{"compound": "monoclinic Li2CaI4", "space_group": "C2/m", "method": "SevenNet-0 (machine-learned potential)", "shear modulus (VRH average) [GPa]": 5.38, "E_VRH [GPa]": 13.80, "isotropic Poisson ratio (VRH)": 0.283, "longitudinal wave speed c_L in a polycrystal [km/s]": 2.250, "aggregate shear-wave velocity V_S [km/s]": 1.238, "Debye temperature Θ_D from the average sound velocity [K]": 122.2}
{"compound": "trigonal In2Ga2AsSb3", "space_group": "P3m1", "method": "DFT-PBEsol", "shear modulus (VRH average) [GPa]": 23.15, "E_VRH [GPa]": 59.76, "C11 [GPa]": 77.62, "C12 [GPa]": 34.19, "C13 [GPa]": 25.88, "C33 [GPa]": 102.6}
{"compound": "tetragonal AgAl3As2Se2", "space_group": "P-4m2", "method": "DFT-PBEsol", "shear modulus (VRH average) [GPa]": 25.70, "E_VRH [GPa]": 68.28, "C11 [GPa]": 112.0, "C12 [GPa]": 32.58}
{"compound": "orthorhombic Cs4Au4I7Br5", "space_group": "Cmm2", "method": "PET-MAD-S 1.6 (machine-learned potential)", "shear modulus (VRH average) [GPa]": 6.59, "E_VRH [GPa]": 17.43, "maximum phonon frequency at Γ (simulation cell) [cm^-1]": 237.2, "mixing energy relative to CsAuBr3 and CsAuI3 in the I4/mmm structure [meV atom⁻¹]": -1.315, "isotropic Poisson ratio (VRH)": 0.324, "longitudinal wave speed c_L in a polycrystal [km/s]": 2.128}
{"compound": "orthorhombic Mn2RuAl5", "space_group": "Imm2", "method": "PET-OMat-S (machine-learned potential)", "shear modulus (VRH average) [GPa]": 64.56, "E_VRH [GPa]": 166.6, "maximum phonon frequency at Γ (simulation cell) [cm^-1]": 390.8, "mixing energy relative to Mn3Al5 and Ru3Al5 in the P4/mmm structure [meV atom⁻¹]": 11.38, "isotropic Poisson ratio (VRH)": 0.290, "longitudinal wave speed c_L in a polycrystal [km/s]": 6.413}
{"compound": "orthorhombic Au3In4Sb2", "space_group": "Immm", "method": "DFT-PBEsol", "shear modulus (VRH average) [GPa]": 13.94, "E_VRH [GPa]": 39.41, "isotropic Poisson ratio (VRH)": 0.413, "longitudinal wave speed c_L in a polycrystal [km/s]": 3.088, "aggregate shear-wave velocity V_S [km/s]": 1.188, "Debye temperature Θ_D from the average sound velocity [K]": 138.8}
{"compound": "cubic ZnO2", "method": "WC", "remark": "doubtful: the pseudopotential, basis or grid may have caused an error", "shear modulus (VRH average) [GPa]": 79.37, "E_VRH [GPa]": 207.1, "C11 [GPa]": 280.2, "C12 [GPa]": 124.5, "C44 [GPa]": 80.40}
{"compound": "Ba4Cu2O4IClBr2", "space_group": "Amm2", "method": "MACE-MPA-0 (machine-learned potential)", "shear modulus (VRH average) [GPa]": 17.05, "E_VRH [GPa]": 40.69, "maximum phonon frequency at Γ (simulation cell) [cm^-1]": 367.3, "mixing energy relative to Ba2CuO2ClBr and Ba2CuO2IBr in the I4mm structure [meV atom⁻¹]": 3.568, "isotropic Poisson ratio (VRH)": 0.193, "longitudinal wave speed c_L in a polycrystal [km/s]": 2.954}